{"compound": "rhombohedral CdGa₄As₄S", "space_group": "R3m", "system": "carbon-on-arsenic substitution, Wyck. 3a, frac. coords. 0 0 0.25", "method": "r²SCAN with HSE06 band edges", "transition level above valence band (0/-1) [eV]": 0.04, "transition level below conduction band (0/-1) [eV]": 1.20}
{"compound": "B2AsP", "space_group": "P-4m2", "system": "interstitial P", "method": "r²SCAN with HSE06 band edges", "transition level above valence band (0/-1) [eV]": 0.96, "transition level below conduction band (0/-1) [eV]": 0.85}